DFT results

When rhombohedral indium gallium aluminum selenide InGaAl2Se6 (R3) (uniaxially strained by +2% along [11-20]) is calculated with GGA-PBEsol (remark: doubtful: the gap is so narrow that the bands may be crossed or inverted), the calculated band-gap energy is 0.1 eV.
We ran GGA-PBEsol on monoclinic tantalum vanadium oxide Ta3VO10 (Pm) and found that its calculated band-gap energy is 0.9 eV.
We ran GGA-PBEsol on SnSiGe2 (P3m1) (-0.75% biaxial strain in the (0001) plane) and found that its calculated band-gap energy is 0.0 eV.
We ran GGA-PBE on tetragonal lithium manganese cobalt arsenide Li2MnCoAs2 (P-4m2) (+1.6% [100] uniaxial strain, lateral dimensions fixed) (remark: doubtful) and found that its calculated band-gap energy is 0.0 eV.
We ran LDA+SOC on a 2D sheet of Ge2SeTe (in-plane uniaxial ε = -1%, ⊥ shortest lattice translation) and found that its calculated band-gap energy is 0.6 eV.
When orthorhombic Ga3Al2PSb4 (Imm2) is calculated with GGA-PBE, the calculated band-gap energy is 0.2 eV.
We ran GGA-PBEsol on Y2AsPO8 (I-42d) and found that its calculated band-gap energy is 4.5 eV.
When monoclinic Ag2Sb2S3Te3 (Cm) is calculated with LAK, the calculated band-gap energy is 0.0 eV.